According to MACE-MPA-0 (machine-learned potential), ErAuAg [I4mm] has a lowest optical phonon frequency at Γ (imaginary shown as negative) of 85.28 1/cm.